Calculated properties

Compound	Space group	Case	Method	Distance between Al and its closest neighboring atom at the core, charge 0 [angstrom]	Löwdin charge on Al at the dislocation core in charge state 0 [e]	Core-centre distance of the minimum-energy site, charge 0 [angstrom]	ΔV/V (Voronoi) of its most favorable site in the clean core (q = 0) [%]
GaAs	F-43m, No. 216	Ga-site Al in the core of the 90° Ga-core Shockley partial, Burgers vector 1/6⟨112⟩, line along ⟨110⟩, glide plane (111), core structure: glide set, with the double-period reconstruction, one defect per 16.0 Å of line	r2SCAN	2.47	0.38	2.8	6.9